Computed values

amorphous In-Ga-Zn oxide (In:Ga:Zn = 1:2:1), O atom (neighbours Ga at 1.88 Å (which has 4 O), Ga at 1.99 Å (4 O), Zn at 2.11 Å (4 O), Ga at 2.12 Å (4 O); 3.59 Å from the defect) at interstitial H (charge -1; as H on metal; nearest metals Ga at 1.6 Å, In at 2.1 Å, Zn at 2.9 Å, Zn at 3.4 Å and Zn at 3.4 Å) by HSE06 ΔSCF on r2SCAN geometries (remark: not checked against measurements; a learned potential made the glass; usually not the lowest form at this charge; includes a lasting rearrangement of the glass; without the cell's charged background, about 0.2 eV higher per unit of positive charge) → core-level O 1s binding-energy shift (relative to its element's mean in the defect-free film) 0.73 eV